Q: What does HSE06 give for Cl interstitial at the TiSi(111)/Si(001) interface (impurity sheet density 1.12×10¹⁴ cm⁻²) (remark: another sort of site lies lower; a lone dopant may differ; an idealized interface; the same calculation in r2SCAN failed its lab check)?
A: The energy to move the dopant from the silicon interior to the TiSi interior is 1.85 eV and the Schottky barrier height change for electrons relative to the clean interface is -0.02 eV.